Formula & Functional & Remark & Result \\
\hline
a-Hf14.2Ti12.2Y8.3O65.3 & r²SCAN with HSE06's shift & a learned potential made the glass & computed E_Tauc 4.267 eV; refractive index at a wavelength of 633 nm 2.163 \\
amorphous Hf33La26Al24Y17 oxide & r²SCAN+rVV10 & a learned potential made the glass & harmonic phonon specific heat at 500 K 0.415 J/g·K; harmonic phonon specific heat at 600 K 0.429 J/g·K \\
a-Si15.5Al14Y7.4O63.1 & HSE06 & a learned potential made the glass & computed band gap including tail states 5.601 eV \\
amorphous nickel-boron-phosphorus (48 at.% Ni, 29 at.% B and 23 at.% P) & r2SCAN & a learned potential made the glass & harmonic phonon specific heat at 500 K 0.594 J/g·K; harmonic phonon specific heat at 600 K 0.609 J/g·K \\
a-Hf21.5Y8Zr5.2O65.3 & r²SCAN+rVV10 & a learned potential made the glass & mass per unit volume 7.919 g/cm^3; Young's modulus 139.003 GPa; cation coordination number (mean) 6.447; average nearest-neighbor bond length 2.157 Å; ΔE_form -3.762 eV/atom \\
a-Hf25.5Al7.5Zr4.5O45N17.5 & r²SCAN+rVV10 & a learned potential made the glass & mass per unit volume 8.299 g/cm^3; Young's modulus 163.567 GPa; cation coordination number (mean) 5.791; average nearest-neighbor bond length 2.086 Å; ΔE_form -3.030 eV/atom \\
a-Hf16.5Si14.9Ta1.7O66.9 & r²SCAN+rVV10 & a learned potential made the glass & Cahill-Watson-Pohl minimum thermal conductivity at T = 300 K 0.87 W/(m K); κ_min (Cahill-Pohl, high-T limit) 0.96 W/(m K); longitudinal sound speed c_L 4.56 km s⁻¹; transverse sound speed c_T 2.57 km s⁻¹ \\
amorphous Si83Zn17 oxide & r²SCAN with HSE06's shift & a learned potential made the glass & computed E_Tauc 5.384 eV; refractive index at a wavelength of 633 nm 1.502 \\
a-Zn19.6In16.2Hf6.8O57.4 & r²SCAN with HSE06's shift & a learned potential made the glass & refractive index at a wavelength of 633 nm 2.086 \\
amorphous As7Se93 & r²SCAN+rVV10 & a learned potential made the glass & mass per unit volume 4.190 g/cm^3; Young's modulus 11.632 GPa; ⟨CN⟩ 2.076; average nearest-neighbor bond length 2.369 Å; ΔE_form 0.070 eV/atom \\
amorphous germanium-arsenic-tellurium-selenium (14 at.% Ge, 15 at.% As, 20 at.% Te and 51 at.% Se) & r²SCAN+rVV10 & a learned potential made the glass & mass per unit volume 4.630 g/cm^3; Young's modulus 15.272 GPa; ⟨CN⟩ 2.460; average nearest-neighbor bond length 2.472 Å; ΔE_form -0.071 eV/atom \\
amorphous Sb22As20S32Se26 & r²SCAN+rVV10 & a learned potential made the glass; this method failed its lab check; its conductivities tend to be low & k_AF (T = 600 K) 0.174 W/(m K) \\